First-principles data

a collision-limit estimate on PBE0-D3(BJ) gives the gas-phase reaction VO(OH)3 → VO(OH)2 + OH (remark: not checked against measurements) a log10 of an upper bound on the high-pressure rate constant in s⁻¹ (200 °C) of -23.3, a log10 of an upper bound on the high-pressure rate constant in s⁻¹ (300 °C) of -16.0 and a log10 of an upper bound on the high-pressure rate constant in s⁻¹ (400 °C) of -10.9.
a collision-limit estimate on CCSD(T)//PBE0-D3(BJ) predicts that the gas-phase reaction Fe(CO)4(thf) → Fe(CO)3(thf) + CO (thf: tetrahydrofuran) (remark: not checked against measurements; a ground state's spin is unsure; a large T1 diagnostic; the program warned about an electronic state) has a log10 of an upper bound on the high-pressure rate constant in s⁻¹ (200 °C) of 5.8, a log10 of an upper bound on the high-pressure rate constant in s⁻¹ (300 °C) of 8.2 and a log10 of an upper bound on the high-pressure rate constant in s⁻¹ (400 °C) of 9.9.
a collision-limit estimate on CCSD(T)//PBE0-D3(BJ) predicts that the gas-phase reaction HfCl2(NMe2)2 → HfCl2(NMe2) + NMe2 (remark: not checked against measurements) has a log10 of an upper bound on the high-pressure rate constant in s⁻¹ (200 °C) of -25.3, a log10 of an upper bound on the high-pressure rate constant in s⁻¹ (300 °C) of -17.5 and a log10 of an upper bound on the high-pressure rate constant in s⁻¹ (400 °C) of -12.1.
a collision-limit estimate on ωB97M-V//PBE0-D3(BJ) predicts that the gas-phase reaction BCl3(SMe2) → BCl3 + Me2S (remark: not checked against measurements; at the collision or kT/h limit) has a log10 of an upper bound on the high-pressure rate constant in s⁻¹ (400 °C) of 13.1.
a collision-limit estimate on ωB97M-V//PBE0-D3(BJ) predicts that the gas-phase reaction Ag(hfac)(NCMe) → Ag(hfac) + MeCN (NCMe: acetonitrile, hfac: hexafluoroacetylacetonato) (remark: not checked against measurements) has a log10 of an upper bound on the high-pressure rate constant in s⁻¹ (200 °C) of 6.4, a log10 of an upper bound on the high-pressure rate constant in s⁻¹ (300 °C) of 8.2 and a log10 of an upper bound on the high-pressure rate constant in s⁻¹ (400 °C) of 9.5.
a collision-limit estimate on PBE0-D3(BJ) predicts that the gas-phase reaction Sn(OH)2 → Sn(OH) + OH (remark: not checked against measurements) has a log10 of an upper bound on the high-pressure rate constant in s⁻¹ (200 °C) of -25.4, a log10 of an upper bound on the high-pressure rate constant in s⁻¹ (300 °C) of -17.9 and a log10 of an upper bound on the high-pressure rate constant in s⁻¹ (400 °C) of -12.7.
a collision-limit estimate on ωB97M(2)//PBE0-D3(BJ) gives the gas-phase reaction In(nPr)Cl2 → InCl2 + nPr (remark: not checked against measurements) a log10 of an upper bound on the high-pressure rate constant in s⁻¹ (200 °C) of -8.9, a log10 of an upper bound on the high-pressure rate constant in s⁻¹ (300 °C) of -3.9 and a log10 of an upper bound on the high-pressure rate constant in s⁻¹ (400 °C) of -0.4.
a collision-limit estimate on r2SCAN-D4//PBE0-D3(BJ) predicts that the gas-phase reaction Bi(OH) → Bi + OH (remark: not checked against measurements) has a log10 of an upper bound on the high-pressure rate constant in s⁻¹ (200 °C) of -13.8, a log10 of an upper bound on the high-pressure rate constant in s⁻¹ (300 °C) of -8.7 and a log10 of an upper bound on the high-pressure rate constant in s⁻¹ (400 °C) of -5.2.
a collision-limit estimate on CCSD(T)//PBE0-D3(BJ) predicts that the gas-phase reaction [YH3]2 → 2 YH3 (remark: not checked against measurements) has a log10 of an upper bound on the high-pressure rate constant in s⁻¹ (200 °C) of -11.9, a log10 of an upper bound on the high-pressure rate constant in s⁻¹ (300 °C) of -6.4 and a log10 of an upper bound on the high-pressure rate constant in s⁻¹ (400 °C) of -2.6.
a collision-limit estimate on PBE0-D3(BJ) predicts that the gas-phase reaction SiCl(OMe)3 → SiCl(OMe)2 + OMe (remark: not checked against measurements) has a log10 of an upper bound on the high-pressure rate constant in s⁻¹ (200 °C) of -33.2, a log10 of an upper bound on the high-pressure rate constant in s⁻¹ (300 °C) of -23.9 and a log10 of an upper bound on the high-pressure rate constant in s⁻¹ (400 °C) of -17.5.
a collision-limit estimate on ωB97M(2)//PBE0-D3(BJ) predicts that the gas-phase reaction [Hf(OEt)4]2 → 2 Hf(OEt)4 (remark: not checked against measurements) has a log10 of an upper bound on the high-pressure rate constant in s⁻¹ (200 °C) of 5.4, a log10 of an upper bound on the high-pressure rate constant in s⁻¹ (300 °C) of 8.6 and a log10 of an upper bound on the high-pressure rate constant in s⁻¹ (400 °C) of 10.8.
a collision-limit estimate on CCSD(T)//PBE0-D3(BJ) predicts that the gas-phase reaction Ti(NMe2)3(OCH2CF3) → Ti(NMe2)3 + OCH2CF3 (remark: not checked against measurements) has a log10 of an upper bound on the high-pressure rate constant in s⁻¹ (200 °C) of -32.9, a log10 of an upper bound on the high-pressure rate constant in s⁻¹ (300 °C) of -23.6 and a log10 of an upper bound on the high-pressure rate constant in s⁻¹ (400 °C) of -17.1.